Computed values

TiZrTaSe6, two-dimensional crystal, at the lattice parameters of HfZrTaSe6 / DFT (PBE) / mean NN distance 2.620 angstrom / height difference Δz between the highest and lowest atoms 3.147 angstrom / average Ti-site bond length (6 nearest neighbors) 2.609 angstrom
monoclinic Mn2SO4 [P2/c], at the lattice parameters of Zn2SO4 / DFT (PBE) / mean NN distance 1.666 angstrom / average Mn-site bond length (4 nearest neighbors) 2.265 angstrom
orthorhombic PtNiGe2 [Pmc2_1], under biaxial strain of +3.6% in the (001) plane, other dimensions fixed / DFT (PBE) / mean NN distance 2.466 angstrom / smallest first-neighbour distance of germanium 2.454 angstrom / longest center-to-vertex distance in the Ge coordination polyhedron 3.084 angstrom
tetragonal Ca2AlNbO6 [P4/mmm], at the lattice parameters of Sr2AlNbO6 / DFT (PBEsol) / mean NN distance 2.061 angstrom / average Ca-site bond length (12 nearest neighbors) 2.779 angstrom
cubic Ba7CaPb8O24 [Pm-3m], at the lattice parameters of Ba7CaZr8O24 / DFT (PBE) / mean NN distance 2.281 angstrom / average Pb-site bond length (6 nearest neighbors) 2.110 angstrom
orthorhombic Ni2PI [Pmn2_1], at the lattice parameters of Cr2PI / DFT (PBE) / mean NN distance 2.341 angstrom / average Ni-site bond length (4 nearest neighbors) 2.365 angstrom
orthorhombic ordered Hf0.25Zr0.75O2 [Pmm2], under biaxial strain of +1.5% in the (010) plane, other dimensions fixed / DFT (PBE) / mean NN distance 2.074 angstrom / smallest first-neighbour distance of hafnium 2.068 angstrom / longest center-to-vertex distance in the Hf coordination polyhedron 2.078 angstrom
trigonal W3Se4Te2 [P3m1], at the lattice parameters of Pt3Se4Te2 / rVV10 / mean NN distance 2.663 angstrom / average W-site bond length (6 nearest neighbors) 2.685 angstrom
InAlN2 [P3m1], on the lattice of GaAlN2 / DFT (PBEsol) / mean NN distance 1.854 angstrom / average In-site bond length (4 nearest neighbors) 2.007 angstrom
trigonal ordered Cd0.5Zn0.5O [P3m1], under biaxial strain of -1.5% in the (0001) plane, other dimensions fixed / DFT (PBEsol) / mean NN distance 2.000 angstrom / smallest first-neighbour distance of zinc 1.922 angstrom / longest center-to-vertex distance in the Zn coordination polyhedron 2.008 angstrom
CaCd2P2 [P-3m1], on the lattice of CaCd2As2 / DFT (PBE) / mean NN distance 2.787 angstrom / average P-site bond length (7 nearest neighbors) 2.903 angstrom
CsCl-type RuGa, at the lattice parameters of RuAl / DFT (PBEsol) / mean NN distance 2.577 angstrom / average Ga-site bond length (8 nearest neighbors) 2.577 angstrom
AlGa2N3 [Imm2], +1.5% biaxial strain in the (001) plane, other dimensions held / DFT (PBEsol) / mean NN distance 1.929 angstrom / smallest first-neighbour distance of gallium 1.966 angstrom / longest center-to-vertex distance in the Ga coordination polyhedron 1.974 angstrom
monoclinic LuVO4 [P2_1], at the lattice parameters of LuNbO4 / DFT (PBE) / mean NN distance 1.890 angstrom / average V-site bond length (7 nearest neighbors) 2.091 angstrom
cubic LaH2 [Fm-3m], at the lattice parameters of LuH2 / r2SCAN meta-GGA / mean NN distance 2.167 angstrom / average La-site bond length (8 nearest neighbors) 2.167 angstrom
hexagonal Cu4InBi [P-6m2], at the lattice parameters of Co4InBi / DFT (PBEsol) / mean NN distance 2.476 angstrom / average distance from the Cu site to the atoms in its nearest-neighbour shell 2.666 angstrom
orthorhombic ordered W0.5Mo0.5Se2 [Pmma], under biaxial strain of +2% in the (100) plane, other dimensions fixed / PBE+D3(BJ) / mean NN distance 2.542 angstrom / smallest first-neighbour distance of tungsten 2.540 angstrom / longest center-to-vertex distance in the W coordination polyhedron 2.546 angstrom
hexagonal VReS4 [P-6m2], under biaxial strain of +3% in the (0001) plane, other dimensions fixed / PBE+D3(BJ) / mean NN distance 2.375 angstrom / smallest first-neighbour distance of rhenium 2.393 angstrom / longest center-to-vertex distance in the Re coordination polyhedron 2.393 angstrom
IrNiSi [F-43m], on the lattice of CoNiSi / DFT (PBEsol) / mean NN distance 2.291 angstrom / average Ir-site bond length (4 nearest neighbors) 2.291 angstrom
SnGe [Fmmm], +4.5% biaxial strain in the (001) plane, other dimensions held / DFT (PBE) / mean NN distance 2.813 angstrom / smallest first-neighbour distance of tin 2.919 angstrom / longest center-to-vertex distance in the Sn coordination polyhedron 3.413 angstrom
cubic Cs2RbInF6 [Fm-3m], uniaxial ε_[111] = -4.5%, ε⊥ = 0 / DFT (PBEsol) / mean NN distance 2.344 angstrom / smallest first-neighbour distance of rubidium 2.578 angstrom / longest center-to-vertex distance in the Rb coordination polyhedron 2.578 angstrom
α-Si3N4 [P31c], under biaxial strain of -3.6% in the (0001) plane, other dimensions fixed / DFT (PBEsol) / mean NN distance 1.696 angstrom / smallest first-neighbour distance of silicon 1.687 angstrom / longest center-to-vertex distance in the Si coordination polyhedron 1.719 angstrom
Zr4AlInN2 [P-6m2], on the lattice of Ti4AlInN2 / r2SCAN meta-GGA / mean NN distance 2.317 angstrom / average Zr-site bond length (3 nearest neighbors) 2.153 angstrom
TiSSe, two-dimensional crystal, strained -1.2% along both in-plane axes / DFT (PBE) / mean NN distance 2.460 angstrom / height difference Δz between the highest and lowest atoms 2.999 angstrom / smallest first-neighbour distance of sulfur 2.403 angstrom / longest center-to-vertex distance in the S coordination polyhedron 2.403 angstrom
hexagonal TiMoSe4 [P-6m2], uniaxial ε_[0001] = +2%, ε⊥ = 0 / PBE+D3(BJ) / mean NN distance 2.542 angstrom / smallest first-neighbour distance of titanium 2.541 angstrom / longest center-to-vertex distance in the Ti coordination polyhedron 2.541 angstrom
tetragonal KFe2As2 [I4/mmm], uniaxial ε_[110] = -4.5%, ε⊥ = 0 / DFT (PBE) / mean NN distance 2.527 angstrom / smallest first-neighbour distance of potassium 3.278 angstrom / longest center-to-vertex distance in the K coordination polyhedron 4.008 angstrom
V4CN3 [P3m1], -2.25% uniaxial strain along [11-20], other dimensions held / r2SCAN meta-GGA / mean NN distance 1.872 angstrom / smallest first-neighbour distance of nitrogen 1.851 angstrom / longest center-to-vertex distance in the N coordination polyhedron 1.934 angstrom
brookite TiO2 [Pbca], under biaxial strain of +1.6% in the (010) plane, other dimensions fixed / DFT (PBEsol) / mean NN distance 1.890 angstrom / smallest first-neighbour distance of oxygen 1.868 angstrom / longest center-to-vertex distance in the O coordination polyhedron 2.092 angstrom
hexagonal BaCl2, uniaxial ε_[0001] = -3%, ε⊥ = 0 / DFT (PBEsol) / mean NN distance 3.111 angstrom / smallest first-neighbour distance of barium 3.019 angstrom / longest center-to-vertex distance in the Ba coordination polyhedron 3.296 angstrom
Hf3P2S3 [P-62m], -4.5% biaxial strain in the (0001) plane, other dimensions held / DFT (PBE) / mean NN distance 2.478 angstrom / smallest first-neighbour distance of hafnium 2.395 angstrom / longest center-to-vertex distance in the Hf coordination polyhedron 2.726 angstrom
hexagonal MoCoSi [P-62m], uniaxial ε_[11-20] = +1.5%, ε⊥ = 0 / DFT (PBE) / mean NN distance 2.388 angstrom / smallest first-neighbour distance of molybdenum 2.517 angstrom / longest center-to-vertex distance in the Mo coordination polyhedron 3.185 angstrom
ReSSe, sheet / DFT (PBEsol) / mean NN distance 2.431 angstrom / height difference Δz between the highest and lowest atoms 3.440 angstrom / cell length a 3.067 angstrom / average Re-site bond length (6 nearest neighbors) 2.472 angstrom